* Cs4ZnP2 in R-3m, #166: DFT (PBE) formation energy -0.4 eV/atom
* Ta2Ni in I4/mmm, #139: DFT (PBE) density 14.58 g/cm³, energy above competing phases 223 meV/atom, cohesive energy 7.03 eV/atom, states at Fermi level 1.50 per eV per atom
* strontium fluorosilicate in R-3, #148: r2SCAN0 volume 14 Å³/atom
* ScPtSi in Pnma, #62: r2SCAN meta-GGA density 8.96 g/cm³, energy above competing phases -56 meV/atom, cohesive energy 6.06 eV/atom, states at Fermi level 0.36 per eV per atom